Computed values

4H-SiC (P63mc), Sc on Si's site next to a vacancy of C, 4H polytype, charge -2, spin 1/2, on the hexagonal site of C and the quasi-cubic site of Si, about Cs symmetry, nucleus: C with 4 Si at 1.88 to 1.95 Å, 3.4 Å from the atom with the most spin, mean of 2 alike | DD-PBE0 on HSE06 geometries | ¹³C isotropic hyperfine parameter a<sub>iso</sub>: 56.5 MHz | ¹³C anisotropic hyperfine parameter b (A∥ = a + 2b): 5.87 MHz | net spin within the atom's Voronoi cell: 0.071 electrons
diamond (C), silver at a substitutional site (Ag<sub>C</sub>), charge +1, spin 1, about C3v symmetry, nucleus: C with 3 C at 1.48 to 1.51 Å and 1 Ag at 1.89 Å, with the most spin, mean of 3 alike | DD-PBE0 on HSE06 geometries | ¹³C isotropic hyperfine parameter a<sub>iso</sub>: 24.2 MHz | ¹³C anisotropic hyperfine parameter b (A∥ = a + 2b): 23.9 MHz | net spin within the atom's Voronoi cell: 0.385 electrons